DFT results

Q: What does r²SCAN+U give for MnF₃ (manganese fluoride) (space group I4₁/a)?
A: The crystal density is 2.65 g/cm3 and the energy relative to competing phases is 20 meV/atom.
Experiment gives MnF3 (triclinic, distorted rhombohedral, P-1) a density of 3.66 g/cm³ (powder, X-ray diffraction).

Task: estimate the DFT (r2SCAN) result for SrCuAsF₇ (space group P1̄).
Answer: crystal density 4.15 g/cm3 and cohesive energy Ec 4.17 eV/atom

Q: What does DFT (r2SCAN) give for Nb12CrGa5C6 (space group Cm)?
A: The crystal density is 7.65 g/cm3, the energy relative to competing phases is 76 meV/atom, the cohesive energy Ec is 6.36 eV/atom and the DOS(EF) is 0.32 per eV per atom.

Task: estimate the r²SCAN+U result for Cu₈Fe₂O₇ (copper iron oxide) (space group C2).
Answer: crystal density 5.24 g/cm3 and energy relative to competing phases 74 meV/atom